Calculated properties

hexagonal Ga3 N8 V3 [No. 174], +0.8% [11-20] uniaxial strain; revPBE (remark: doubtful: the gap is so narrow that the bands may be crossed or inverted); calculated bandgap: 0.04 eV
orthorhombic aluminum tantalate [No. 60], -1% (001) biaxial strain; LDA; calculated bandgap: 3.20 eV